Calculated properties

When ScCu2O4 in I41/a is calculated with HISS, the theoretical band gap Eg is 0.00 eV. In the lab, SrSiO3 (C2/c) shows a formation enthalpy of -1633.9 kJ/mol, or -3.3868 eV/atom (298 K). We ran DFT-PBEsol on cubic perovskite strontium metasilicate and found that its E_f is -2.92 eV atom⁻¹. When trigonal Hf2TiSiC4 in P3m1 (P3m1 ordering, 30% unlike pairs) is calculated with PET-OMat-S (machine-learned potential), the mean atomic volume is 14.0 Å^3/atom. We ran DFT-HSE06 on LaZrNbO6 in P-31c and found that its crystal density is 5.399 g cm⁻³, its mean distance to the closest neighbouring atom is 2.047 Å, its lattice parameter a is 5.398 Å, its c-axis lattice parameter is 10.21 Å and its average nearest-neighbor distance at the 6-coordinate Zr site is 2.086 Å. When tetragonal VAg3 in I4/mmm is calculated with DFT-PBEsol (remark: not the ground state), the density of states N(E) averaged over approximately EF ± 0.2 eV is 1.208 states/eV per atom, the average vF is 2.040 10⁵ m/s, the spin polarisation of the electronic states near the Fermi level is 55.65 %, the largest local spin magnetic moment μ_spin is 2.285 μ_B, the magnetocrystalline anisotropy energy (positive for an easy axis) is 0.025 meV per atom and the magnetocrystalline anisotropy constant K (K > 0 for an easy axis) is 0.242 MJ/m³. When tetragonal Ni5Al4Ge in P4/mmm is calculated with LDA+SOC, the density of states N(E) averaged over approximately EF ± 0.2 eV is 0.390 states/eV per atom. When MgNi2Ga in Fm-3m is calculated with DFT-r2SCAN, the theoretical band gap Eg is 0.00 eV. When tetragonal Co2PdGeSi2 in P4/mmm (under 6 GPa pressure) is calculated with DFT-PBEsol, the magnetic moment per atom is 0.16 μB per atom.